* Ta$_{4}$Ni$_{7}$Ir (C2/m, monoclinic): DFT-PBEsol volume 13.0 Å³ per atom
* CdSn$_{2}$Se$_{3}$ (P$\bar{3}$m1, trigonal): TPSS volume 26.1 Å³ per atom